Computed values

When Li2HgSiTe4 (I-42m) is calculated with MACE-MPA-0+D3(BJ) (machine-learned potential), the elastic modulus C44 is 11.57 GPa, the Poisson's ratio (Hill) is 0.358, the longitudinal acoustic velocity (polycrystalline average) is 2.833 km s⁻¹, the polycrystalline transverse sound velocity is 1.331 km s⁻¹ and the elastic-constant Debye temperature TD is 144.3 K. When MgSn2CdS4 (Cmmm, #65) (at 8 GPa) is calculated with DFT-PBE, the theoretical Eg is 0.00 eV.